amorphous phase of InGaZnO4 (270 K/ps quench), hydroxyl's O at an O vacancy holding two H (charge +2) by LAK ΔSCF on r2SCAN geometries (remark: a learned potential made the glass; without the cell's charged background, about 0.2 eV higher per unit of positive charge; some sites include a lasting rearrangement of the glass) → core-level O 1s binding-energy shift (relative to its element's mean in the defect-free film, mean over 8 sites) 1.66 eV, core-level O 1s binding-energy shift (relative to its element's mean in the defect-free film, lowest of 8 sites) 0.93 eV, core-level O 1s binding-energy shift (relative to its element's mean in the defect-free film, highest of 8 sites) 2.15 eV